Ti2Sb2TeSe (Imm2) was studied in SCAN+rVV10 (remark: doubtful: it includes the strain energy of another functional's geometry), where its mixing energy relative to TiSbTe and TiSbSe in the Immm structure equals 19.46 meV atom⁻¹.
Within BEEF-vdW, NiPtNb2 (P4/mmm) is found to have a DOS within ~0.4 eV of EF of 0.765 states/eV per atom.
Within PBEsol+DMFT, the (010) surface of HfNb2MoC4 (C2/m) (4.7 Å film) is found to have a largest long-lived d-shell local moment in the paramagnetic state of 0.157 μB, a maximum short-time (τ = 0) d-shell moment of 1.738 μB and a quasi-particle mass in units of the bare band mass of 1.085.
The (10-10) surface of In2PSb (P-3m1) (3.4 Å film) was studied in r²SCAN+D3(BJ), where its surface energy per unit area equals 0.62 J/m^2.
Within r2SCAN, Pd substituting for Ni in Ir2NiCu2Al3 (Cmm2) (1 in 4) is found to have a DOS within ~0.4 eV of EF of 0.449 states/eV per atom.
Within PBEsol, the (10-10) face of MnFrBr3 (P6_3/mmc) (13.2 Å thick) (remark: not the ground state) is found to have a valence band maximum below the vacuum level of 4.37 eV.
Within HSE06, the (10-10) surface of Mg3Y3CuGe2 (P-62m) (12.4 Å film) is found to have a theoretical energy band gap of 0.00 eV.
A substitutional cadmium impurity at the indium site (Cd_In) in Ga3InP4 (Amm2) (1 out of 4) was studied in HSE06, where its substitution energy E_sub equals 1.43 eV.